## Cs2CaH4 (I4/mmm)
DFT-r2SCAN results
r2SCAN gap without the coupling: 3.45 eV